Calculated properties

At the r2SCAN level, ordered In0.375Ga0.625P0.625As0.375 (Pmm2) shows a ΔE_f of -0.4 eV/atom. At the r2SCAN+D3(BJ) level, CCl3F (Pnma) shows a ΔE_f of -0.7 eV/atom. At the optB88-vdW level, ordered Mg0.5Hg0.5S (C2/c) (remark: doubtful: it includes the strain energy of another functional's geometry) shows a ΔE_f of -0.9 eV/atom. According to vdW-DF, MoPt3 (P63/mmc) has a ΔE_f of -0.2 eV/atom. According to PBEsol, MoMnIr2 (P4/mmm) has a ΔE_f of -0.3 eV/atom. At the HSE06+D3(BJ) level, WTaS4 (P-6m2) (remark: doubtful: it includes the strain energy of another functional's geometry) shows a ΔE_f of -1.1 eV/atom. According to r2SCAN, Al3In3P2Bi3Sb (Pmm2) has a ΔE_f of -0.2 eV/atom. According to PBEsol, Ti3W2 (R-3m) has a ΔE_f of 0.0 eV/atom. According to PBEsol, TaW2 (Fd-3m) has a ΔE_f of 0.1 eV/atom. According to PBEsol, AgCdAsS4 (I-4) has a ΔE_f of -0.2 eV/atom. At the BLYP level, TaPt2Se4STe (Cm) (remark: doubtful: it includes the strain energy of another functional's geometry) shows a ΔE_f of -0.4 eV/atom. At the PBEsol level, HfMnIr2Co2Ga2 (P-4m2) shows a ΔE_f of -0.5 eV/atom.